Ti₄Mo (P1̄, no. 2), neutral antisite titanium on the molybdenum sublattice (Ti(Mo)), 30-atom cell; MS-B86bl; density of states within about 0.4 eV of the Fermi energy 1.373 states/eV per atom